When TiPd2Cu (No. 139) is calculated with optB88-vdW, the heat of formation is -0.5 eV/atom.
We ran HSE06 hybrid DFT on BaRu2Sn2 (No. 139) and found that its heat of formation is -0.3 eV/atom.